KBa2I5 (P2_1/c) by r²SCAN+rVV10 → net magnetic moment μ 0.00 μB per atom
ZrAsSe (Immm) by r²SCAN+rVV10 → net magnetic moment μ 0.00 μB per atom
YPd2Al (Fm-3m) by DFT (r2SCAN) → net magnetic moment μ 0.00 μB per atom
LaSbS (Pnma) by DFT (r2SCAN) → net magnetic moment μ 0.00 μB per atom
Sr16Y7Bi8SiO48 (P-1) by r²SCANh → net magnetic moment μ 0.00 μB per atom
Sc2Te (P4/nmm) by DFT (r2SCAN) (remark: the magnetic order is undecided) → net magnetic moment μ 0.00 μB per atom
InAl3P4 (P-43m) by DFT (r2SCAN) → net magnetic moment μ 0.00 μB per atom
Cu4Zn3Ga2 (P4/mmm) by DFT (r2SCAN) → net magnetic moment μ 0.00 μB per atom
EuO(NO3) (Aem2) by r²SCAN+rVV10 (remark: the magnetic order is undecided) → net magnetic moment μ 1.00 μB per atom
Nb8CrRh23 (P4/mmm) by DFT (r2SCAN) → net magnetic moment μ 0.07 μB per atom
Tl2TiGe3O9 (P6_3/m) by hybrid DFT (HSE06) → net magnetic moment μ 0.00 μB per atom
CrAs (P6_3/mmc) by r²SCAN+rVV10 → net magnetic moment μ 0.00 μB per atom [lab value: CrAs (zincblende, F-43m): saturation moment per atom = 1.5 μB (film, 300 K, epitaxial on GaAs(001), field in plane, SQUID magnetometry)]
La2IrGa (Amm2) by DFT (r2SCAN) → net magnetic moment μ 0.00 μB per atom
As4Se3 (Pnma) by HSE06+D3 → net magnetic moment μ 0.00 μB per atom
SO3 (P2_1/c) by r²SCAN+rVV10 → net magnetic moment μ 0.00 μB per atom
CuIn7Nb8F48 (R-3) by DFT (r2SCAN) → net magnetic moment μ 0.00 μB per atom
ErRuAsO (P4/nmm) by DFT (r2SCAN) (remark: 4f moments left out) → net magnetic moment μ 0.00 μB per atom
Ti3W(PO4)6 (R3) by DFT (r2SCAN) → net magnetic moment μ 0.00 μB per atom
PbDy4Te3 (Cmmm) by DFT (r2SCAN) (remark: 4f moments left out) → net magnetic moment μ 0.00 μB per atom
Tc2FeSi (Fm-3m) by DFT (r2SCAN) → net magnetic moment μ 0.00 μB per atom
Mg5Nb5O17 (Pnnm) by DFT (r2SCAN) → net magnetic moment μ 0.00 μB per atom
GdB (R-3m) by r²SCAN+rVV10 → net magnetic moment μ 3.94 μB per atom
ZrTiInN (P6_3mc) by hybrid DFT (HSE06) → net magnetic moment μ 0.00 μB per atom
Ca2Al2O5 (Ima2) by hybrid DFT (HSE06) → net magnetic moment μ 0.00 μB per atom
Ba8LuCr7F40 (P1) by r²SCAN+U (remark: the magnetic order is undecided) → net magnetic moment μ 0.16 μB per atom
Cu2MgSiSeS3 (Cm) by r²SCAN+rVV10 → net magnetic moment μ 0.00 μB per atom
Er2C2Se (C2/c) by DFT (r2SCAN) (remark: 4f moments left out) → net magnetic moment μ 0.00 μB per atom
SnTeS (P2_1/c) by r²SCAN+rVV10 → net magnetic moment μ 0.00 μB per atom
CeNiB4 (I4/mmm) by DFT (r2SCAN) → net magnetic moment μ 0.00 μB per atom
Li2SrBi2 (P4/nmm) by r²SCAN+rVV10 → net magnetic moment μ 0.00 μB per atom
Pb7MnZr8O24 (Pm) by DFT-PBEsol (remark: the magnetic order is undecided) → net magnetic moment μ 0.12 μB per atom
rutile-type ZrO2 by hybrid DFT (HSE06) → net magnetic moment μ 0.00 μB per atom